{"formula": "hydroxylated monoclinic HfO2(-111), with 2.3 terminal OH and 2.3 bridging OH per nm²", "case": "Hf atom (in Br3Hf; bonded to 3 Br, and to 3 O of the surface) of reacted HfBr4 (split into Br3Hf (on Hf and O) and Br (on Hf)), coverage 0.76 per nm²", "xc": "PBEsol ΔSCF on r2SCAN+rVV10 geometries", "remark": "its lab check passed, but had no case like this; its calibration, in a metal, may not carry over; other products may be lower; less sure for a transition metal in a compound", "Hf 4f7/2 XPS binding energy referred to the vacuum level of the surface before adsorption and calibrated to a single measured peak [eV]": 21.75}